DFT results

| Formula | Space group | Method | Cell volume per atom [Å³ per atom] |
|---|---|---|---|
| Eu3 S1 Te2 | #164 | r²SCAN | 32 |